Formula, Space group, System, Method, Remark, Formation energy [eV]
NbS2Cl2, C2/m, "neutral Li interstitial, 30-atom cell, from the pure elements", LDA, doubtful: it includes the strain energy of another functional's geometry, -1.13
GeCr2SiSe6, -, "neutral Ge-on-Cr antisite in a sheet, 30-atom cell, from the pure elements", LDA, doubtful: it includes the strain energy of another functional's geometry, 0.66